First-principles data

Task: estimate the r2SCAN+SOC result for CuIn3As2S2 (space group P-4m2).
Answer: atomic volume 24.7 Å3/atom